compound; space group; system; theory; remark; result
monoclinic hafnium(IV) oxide; P21/c; Si-for-Hf substitution paired with N at an interstitial site, charge +2, spin 1/2, about C1 symmetry, nucleus: Si with 4 O at 1.64 to 1.85 Å and 1 N at 1.78 Å, part of the defect, 1.78 Å from the atom with the most spin; DD-PBE0 on HSE06 geometries; the isotropic part lacks core polarization; "Si-29 contact hyperfine constant 25.0 MHz; ²⁹Si dipolar hyperfine coupling T (A∥ = a_iso + 2T) -0.81 MHz"
clean Co(0001) surface; -; "surface Co atom (bonded to 9 Co, and to Al of the adsorbate; 0.2 Å below the adsorbate-free surface's top heavy atom) beside intact adsorbed AlCl3, coverage 1.19 per nm²"; r²SCAN+rVV10; at best metastable, as a reacted form is lower; "shortest Co–Co bond 2.30 Å; length of the longest cobalt–cobalt bond 2.47 Å; surface–adsorbate Co–Al bond length 2.28 Å"
amorphous In-Zn oxide (In:Zn = 2:1); -; "Zn atom (bonded to 4 O; 3.97 Å from the defect) at an O vacancy holding one H (charge +1; as H on metal; the missing O was bonded to 4 In; nearest metals In at 1.9 Å, In at 2.4 Å, In at 2.4 Å, In at 2.8 Å and Zn at 3.5 Å)"; HSE06 on r²SCAN geometries; "such values missed their lab check; a learned potential made the glass"; ⁶⁷Zn quadrupolar coupling constant C_Q -14.5 MHz
thermal ALD of Ru on Ru(10-11) using Ru(acac)2(CO)2 and B2H6; -; doses: 10 Pa for 2 s then 100 Pa for 10 s, with 5 s purges, acac: acetylacetonate; a mean-field microkinetic model on r²SCAN+rVV10//rev-vdW-DF2 (worse than guessing on published processes); "this model missed its lab check; the precursor already loosens a ligand as it lands; the model has no sink for the precursor's carbon, so any that stays limits growth; no growth of Ru, with solid B favoured; that may be false, as this functional puts deposition too far uphill"; "net Ru atom uptake per ALD cycle at 300 °C 0.00 atoms/nm²; net Ru atom uptake per ALD cycle at 400 °C 0.00 atoms/nm²"
non-crystalline In–Ga–Zn oxide with [In]:[Ga]:[Zn] = 1:2:1; -; "O atom (of a hydroxyl; neighbours Ga at 1.93 Å (which has 5 O), Ga at 1.94 Å (4 O); H at 0.970 Å; 0.97 Å from the defect) at interstitial H (charge +1; as a hydroxyl; nearest metals Ga at 2.5 Å, Ga at 2.5 Å, Zn at 2.9 Å, In at 3.0 Å and In at 3.9 Å)"; r²SCAN; "such values missed their lab check; a learned potential made the glass"; "¹⁷O QCC (C_Q) 7.66 MHz; asymmetry η_Q of the quadrupole coupling tensor 0.78"
aluminium nitride (AlN); -; Ta-for-Al substitution, charge -1, spin 3/2, about Cs symmetry, nucleus: Al with 4 N at 1.82 to 1.90 Å, 3.21 Å from the atom with the most spin, mean of 2 alike; PBEsol on HSE06 geometries; "sensitive to the k-mesh; the isotropic part lacks core polarization"; "²⁷Al isotropic hyperfine coupling constant 23.9 MHz; ²⁷Al anisotropic hyperfine constant b (A∥ = a + 2b) 0.90 MHz"
SiH3N(CH3)2* → N(CH3)2* + SiH3* on C54-TiSi2(111) (Si-terminated) with 4.4 CH3CH(CH3)O/nm² preadsorbed; -; 1.36 nm² cell; harmonic transition-state theory on rev-vdW-DF2; "this method missed its lab check on clean surfaces' barriers; the surface itself rearranges; the layer rearranges into a lower form than its reference; an adsorbed state may be short-lived; it may split as it lands; the layer has a lower arrangement that the search missed; counts from the reactant's rearranged layer; the top may be too high, as its layer is in a higher form than the reactant's; the search may have missed a lower arrangement of the layer; may be too fast, as any rise to the separated fragments isn't counted"; "log10(k_f/s⁻¹) at 200 °C -22.3; log10(k_f/s⁻¹) at 300 °C -16.7; log10(k_f/s⁻¹) at 400 °C -12.8"
non-crystalline In–Ga–Zn oxide with [In]:[Ga]:[Zn] = 2:3:1; -; "Ga atom (neighbours O at 1.85, 1.87, 2.11 and 2.16 Å; H at 1.60 Å; nearest metal Ga at 3.30 Å; 1.6 Å from the defect) at an O vacancy holding one H (charge +1; as H on metal; the missing O was bonded to 2 In and 2 Ga; nearest metals Ga at 1.9 Å, Ga at 2.4 Å, In at 2.4 Å, In at 2.8 Å and In at 3.4 Å)"; r²SCAN; "not checked against measurements; a learned potential made the glass; without the cell's charged background, about 0.2 eV higher per unit of positive charge; with the core hole its sign may differ"; "initial-state ΔBE(Ga 1s) vs. the Ga mean in the defect-free film 0.34 eV; Ga 1s binding energy shift without final-state effects, relative to the same atom in the absence of the defect 0.08 eV"
non-crystalline In–Ga–Zn oxide with [In]:[Ga]:[Zn] = 1:3:6; -; "Zn atom (bonded to 4 O; 3.56 Å from the defect) at an O vacancy holding two H (charge +2; as one H on metal and a hydroxyl; the missing O was bonded to 4 Zn; nearest metals Zn at 1.8 Å, Zn at 2.1 Å, Zn at 2.7 Å, Zn at 2.9 Å and Ga at 3.5 Å)"; r²SCAN; "such values missed their lab check; a learned potential made the glass"; "⁶⁷Zn quadrupolar coupling constant C_Q 17.0 MHz; asymmetry η_Q of the quadrupole coupling tensor 0.43"
bare Rh(111); -; band of the Mo-O stretch of O bonded to Mo and Rh (one mode per cell) at the reacting site after the step MoO2Cl* → MoO2* + Cl* (earlier: MoO2Cl2 dissociates at its bond to Cl), 1.0 nm² cell; rev-vdW-DF2; the product may have lower forms; d_avg of the bonds involved in the stretching mode 1.799 Å
hexagonal titanium diboride (TiB2); P6/mmm; AlB2-type structure, in tension along [0001], other stresses relaxed; r²SCAN; past the first instability in r2SCAN; effective elastic modulus of the slowest sound wave at tensile strain ε = 27.5% 47.5 GPa
ZrB2; P6/mmm; cleavage on the (10-10) plane, AlB2-type structure, cut between atomic planes 0.91 Å apart, with B outermost on one side and Zr on the other; r²SCAN; r2SCAN probably overstates the clean faces' magnetism; "rigid decohesion energy at an opening of 0.15 Å 0.237 J/m2; rigid decohesion energy at an opening of 0.3 Å 0.806 J/m2; rigid decohesion energy at an opening of 0.45 Å 1.546 J/m2; rigid decohesion energy at an opening of 0.6 Å 2.349 J/m2; rigid decohesion energy at an opening of 0.8 Å 3.402 J/m2; rigid decohesion energy at an opening of 1.05 Å 4.574 J/m2"
gallium mononitride (GaN); -; Fe-for-Ga substitution paired with an In-for-Ga substitution, net spin 4 μB at charge +1 and 5 μB at charge 0; HSE; "from an extrapolated curve; such values missed their lab check"; "E(q = +1, R_eq of q = 0) − E(q = +1, R_eq of q = +1) 0.34 eV; Huang–Rhys factor on the q = +1 potential energy surface, starting from the q = 0 structure 6.5"
h-BN; P63/mmc; C on N's site next to Mg on B's site, at the measured lattice, charge +1, spin 1/2, about Cs symmetry, nucleus: B with 3 N at 1.44 Å, 1.44 Å from the atom with the most spin, mean of 2 alike; PBEsol on HSE06 geometries; -; "isotropic hyperfine parameter a for ¹¹B -5.26 MHz; ¹¹B anisotropic hyperfine constant b (A∥ = a + 2b) 3.72 MHz; nuclear quadrupole coupling constant of ¹¹B 3.44 MHz; net unpaired spin inside the atomic Voronoi polyhedron 0.010 electrons"
gas-phase dissociation NbF4(OiPr) → NbF4 + OiPr; -; -; ωB97M-V//ωB97X-D3(BJ); not checked against measurements; bond cleavage energy at 0 K 3.95 eV
AlHI2* → AlHI* + I* on Al/Cu-terminated η2-CuAl(001) (axes b < c < a); -; -; harmonic transition-state theory on optB88-vdW//rev-vdW-DF2; the same calculation in rev-vdW-DF2 missed its lab check on barriers; "log10(k_f/s⁻¹) at 200 °C 11.7; log10(k_f/s⁻¹) at 300 °C 11.9; log10(k_f/s⁻¹) at 400 °C 12.0; 300 °C reverse rate constant per site at unit coverages, log10(k/s⁻¹) 10.4; log10 of the reaction probability per gas-surface collision at 300 °C 0.0"
TiN(001)/m-HfO2(010)/TiN(001) stack with 7.5 extra O atoms per nm²; -; "O atom (bonded to 3 Hf at 2.06 to 2.17 Å; 2.7 Å from the defect's centre; 4.7 Å into the monoclinic HfO2(010) from the electrode's outer plane) at Ti on Hf's site (2.9 Å into the monoclinic HfO2(010) from the electrode's outer plane) in a stack"; PBEsol ΔSCF on r²SCAN geometries; "atoms' shifts narrowly missed their lab check; one small model of the interface; the shift's zero is unsure by a few tenths of an eV"; "BE(O 1s) − mean BE(O 1s in defect-free monoclinic HfO2(010), 3–5.5 Å from the metal) -0.38 eV; initial-state contribution to the O 1s core-level shift relative to the average line 3 to 5.5 Å from the metal in defect-free monoclinic HfO2(010) -0.30 eV; O 1s final-state shift relative to the mean line of defect-free monoclinic HfO2(010) between 3 and 5.5 Å from the metal -0.08 eV"
gas-phase ligand-exchange reaction Nb(CH3)2F3 + Al(CH3)3 → Nb(CH3)3F2 + Al(CH3)2F; -; -; PW6B95-D3(BJ)//ωB97X-D3(BJ); not checked against measurements; enthalpy of reaction at 298 K -25.8 kJ mol⁻¹
*CH3OH → *CH3O + *H on (CH3)3CN*-precovered Mo(321), 3.0 (CH3)3CN* nm⁻²; -; 1.67 nm² cell; harmonic transition-state theory on optB88-vdW//rev-vdW-DF2; "the same calculation in rev-vdW-DF2 missed its lab check on clean surfaces' barriers; the layer has a lower arrangement that the search missed; the search may have missed a lower arrangement of the layer; any barrier to entering the layer is left out"; log10 of the reactive uptake coefficient at 300 °C, excluding site blocking by the layer 0.0
hexagonal tantalum(III) nitride (TaN); P-62m; ε-phase structure, in shear on (01-10) along [2-1-10], other stresses relaxed; GGA-PBEsol; not checked against measurements; shear strain (engineering) at peak stress 24.5 %
the reaction Al(CH3)2Cl* → Al(CH3)2* + Cl* on Al-terminated Al3Ta(110) precovered with 5.7 I per nm²; -; 1.4 nm² cell; RPBE//rev-vdW-DF2; "the layer rearranges into a higher form than its reference, and a lower one may exist; the clean surface was searched harder than the layer; it binds differently on the clean surface; the clean surface's value is doubtful"; difference in gas-referenced transition-state energy between the covered and clean surfaces (covered − clean) 0.77 eV
aqueous acid attack by H3O⁺ on cluster-modeled low-k organosilicate (Si(OH)3-CH3) with hydrolytic Si-C bond rupture; -; 4 further explicit waters, etchant at 1 mol/L, dissociative path; ωB97M-V/SMD//B3LYP-D4; "this method missed its lab check; a structure keeps a stray imaginary mode; probably too high, as the hydronium must stay beside the bond"; Gibbs energy of the first transition state relative to the separated reactants (Si-C breaks and H transfer, 25 °C) 167.6 kJ/mol
surface reaction H2O(ads) + Cl(ads) → HCl(ads) + OH(ads) on Ir(111) bearing 7.8 preadsorbed Cl per nm²; -; 1.03 nm² cell; rev-vdW-DF2; "this method missed its lab check on clean surfaces' barriers; the barrier may be too high, as the path starts above the reactants' lowest state; the search may have missed a lower arrangement of the layer; it binds differently on the clean surface"; difference in gas-referenced transition-state energy between the covered and clean surfaces (covered − clean) 0.37 eV
MoN; Pnma; interstitial He, under 1 bar of He, if no compound forms; PBEsol on rescaled r²SCAN geometries; "not checked against measurements; the defect's cell may have distorted, which slightly raises its energy"; "log10 of the helium solubility (atoms per host atom) at 100 °C -72.5; log10 of the helium solubility (atoms per host atom) at 400 °C -43.3; log10 of the helium solubility (atoms per host atom) at 800 °C -29.8"